First-principles data

Al2In3P2As3 (Cm), neutral indium-on-phosphorus antisite (In_P) (next to 1 Al and 3 In), 30-atom supercell | GGA-PBE (remark: doubtful: the moment doesn't fit the electron count, so bands are partly filled on this k-mesh) | M_tot per cell: 1.098 μB | highest spin magnetic moment among all atomic sites: 0.159 μB